Calculated properties

## Si dangling bond (backed by three N) near the interface of SiO2 on Si3N4, a-Si₃N₄ side of interface 1, d = 2.0 Å
TASK results
remark: one site in one model; the same calculation in HSE06 missed its lab check
transition level above valence band of amorphous Si3N4 (0/-1): 2.61 eV